We ran PBEsol on ZrC2 in P6/mmm and found that its D(E) averaged from about 0.2 eV below to about 0.2 eV above E_F is 0.290 states/eV per atom and its mean carrier speed at the Fermi energy is 8.575 10⁵ m/s. When B2NP in P3m1 is calculated with r2SCAN, the calculated minimum direct band gap is 1.083 eV. We ran LDA on rock-salt MgSe in Fm-3m and found that its elastic modulus C44 is 45.52 GPa, its ν (Hill average) is 0.222, its longitudinal wave velocity of the polycrystalline aggregate is 5.505 km/s, its polycrystalline transverse sound velocity is 3.290 km/s and its θ_D^el is 402.0 K. When TiPdSi in F-43m is calculated with PBEsol, the softest optical mode frequency at q = 0 (negative if unstable) is 265.4 1/cm, the average lattice thermal conductivity at 300 K is 31.91 W/m-K and the direction-averaged lattice contribution to the thermal conductivity at 300 K with every element isotopically pure is 34.65 W/m-K. We ran r2SCAN on LuBi2O4Br in P4/mmm and found that its calculated minimum direct band gap is 2.145 eV. We ran PBE on TaHf2C3 in P-3m1 and found that its volume per atom is 12.1 Å³ per atom. We ran SevenNet-0 (machine-learned potential) on Os in P63/mmc (-1.6% biaxial strain in the (0001) plane) and found that its elastic strain energy is 5.493 meV/atom and its mean biaxial stress (tension positive) is -3.041 GPa. When zinc-blende ZnSe (-1.6% uniaxial strain along [001]) is calculated with HSE06, the calculated bandgap energy is 2.48 eV. In the lab, unstrained ZnSe (cubic, F-43m) shows a band gap of 2.8 eV. We ran PBE on wurtzite CdS and found that its hole effective mass (harmonic mean over directions) is 0.341 m_0. Measurements on it find a hole mass of 0.8 m_e (300 K). We ran LDA on AgCo2Ge in Fm-3m (on the lattice of LiCo2Ge) and found that its net magnetic moment μ is 0.00 μB/atom. We ran r2SCAN on TiTaCu2 in Fm-3m and found that its crystallographic density D_x is 10.18 g/cc, its mean nearest-neighbour (NN) spacing is 2.662 angstrom, its cell parameter a is 6.147 angstrom and its ⟨d_NN⟩ (Cu site, 8-fold coordination) is 2.662 angstrom. When BaCu2Se2 in I4/mmm (-1.5% biaxial strain in the (001) plane, other dimensions held) is calculated with r2SCAN (remark: doubtful), the hole effective mass (harmonic mean over directions) is 0.345 m_0. We ran PBEsol on calcite-type ZnCO3 and found that its hole effective mass (harmonic mean over directions) is 1.658 m_0. When wurtzite ZnO in P63mc is calculated with PBE, the calculated bandgap energy is 0.74 eV. When it is measured, the band gap is 3.2 eV (300 K). We ran rev-vdW-DF2 on C15 Laves phase BaPt2 and found that its volume per atom is 21.7 Å³ per atom. When B3 AlSb (+3.6% shear strain between [001] and [110]) is calculated with HSEsol, the calculated minimum direct band gap is 2.094 eV. When unstrained AlSb (zincblende, F-43m) is measured, the smallest direct gap is 2.22 eV (298 K, electroreflectance).